## ZnCoTi(PO4)3 (R3c)
r2SCAN+U results
remark: without LO-TO splitting
maximum zone-center phonon frequency (no LO-TO splitting): 1204 1/cm